DFT results

hybrid DFT (HSE06) run on monoclinic hafnium oxide, Mg_Hf-F_O complex, charge 0, spin 1/2, on the O site with 3 Hf at a mean 2.08 Å, about C1 symmetry, nucleus: O with 2 Hf at 2.00 to 2.01 Å and 1 Mg at 2.13 Å, 2.72 Å from the atom with the most spin (remark: this charge is never the stable one) finished: principal component of A(¹⁷O) with the smallest absolute value = 0.23 MHz, principal component of A(¹⁷O) with the second-largest magnitude = 0.40 MHz, ¹⁷O principal hyperfine coupling constant (largest in magnitude) = -18.6 MHz, core spin-polarisation contribution to A_iso(¹⁷O) = 5.08 MHz
hybrid DFT (HSE06) run on sapphire (alumina), Ca_Al-C_Al complex, charge +1, spin 1/2, about C1 symmetry, nucleus: O with 3 Al at 1.78 to 1.94 Å, 2.2 Å from the atom with the most spin (remark: a lower, rearranged state exists) finished: principal component of A(¹⁷O) with the smallest absolute value = -25.2 MHz, principal component of A(¹⁷O) with the second-largest magnitude = -25.4 MHz, ¹⁷O principal hyperfine coupling constant (largest in magnitude) = -148 MHz, core spin-polarisation contribution to A_iso(¹⁷O) = 33.6 MHz
hybrid DFT (HSE06) run on HfSiO4 (space group I41/amd), Ni on Hf's site, charge -1, spin 3/2, about Cs symmetry, nucleus: O with 1 Si at 1.63 Å, 1 Ni at 2.10 Å and 1 Hf at 2.21 Å, 2.1 Å from the atom with the most spin, mean of 2 alike finished: principal component of A(¹⁷O) with the smallest absolute value = -22.5 MHz, principal component of A(¹⁷O) with the second-largest magnitude = -22.7 MHz, ¹⁷O principal hyperfine coupling constant (largest in magnitude) = -38.7 MHz, core spin-polarisation contribution to A_iso(¹⁷O) = 3.68 MHz
hybrid DFT (HSE06) run on HZO (space group Pc), V_O-Si_Hf complex, polar orthorhombic phase, Hf and Zr in alternate (001) planes, charge +1, spin 1/2, on the O site with 2 Hf and 2 Zr at a mean 2.19 Å, about C1 symmetry, nucleus: O with 2 Zr at 2.05 to 2.10 Å and 1 Hf at 2.14 Å, 5.09 Å from the atom with the most spin (remark: this charge is never the stable one) finished: principal component of A(¹⁷O) with the smallest absolute value = -6.71 MHz, principal component of A(¹⁷O) with the second-largest magnitude = -6.77 MHz, ¹⁷O principal hyperfine coupling constant (largest in magnitude) = -12.7 MHz, core spin-polarisation contribution to A_iso(¹⁷O) = 1.32 MHz
hybrid DFT (HSE06) run on MgO (space group Fm-3m), N on O's site next to Na on Mg's site, charge +3, spin 1/2, about C1 symmetry, nucleus: O with 1 N at 1.36 Å, 3 Mg at 2.12 to 2.34 Å and 1 Na at 2.21 Å, 1.36 Å from the atom with the most spin finished: principal component of A(¹⁷O) with the smallest absolute value = 11.3 MHz, principal component of A(¹⁷O) with the second-largest magnitude = 13.7 MHz, ¹⁷O principal hyperfine coupling constant (largest in magnitude) = -80.5 MHz, core spin-polarisation contribution to A_iso(¹⁷O) = 23.6 MHz